r2SCAN+rVV10 predicts that a surface Ni atom (bonded to 9 Ni, and to O and C of the adsorbate; 0.1 Å above the adsorbate-free surface's top heavy atom; one of 2 alike) beside reacted Mo(CO)6 (split into C5MoO5 (on Ni) and CO (on Ni)) on Ni(111) (clean surface) (areal coverage of 1.20 per square nanometer) (remark: other products may be lower) has a shortest Ni–Ni bond length of 2.43 Å, a length of the longest nickel–nickel bond of 2.50 Å, a Ni–O(ads) bond length of 2.07 Å and a Ni–C(ads) bond length of 2.24 Å.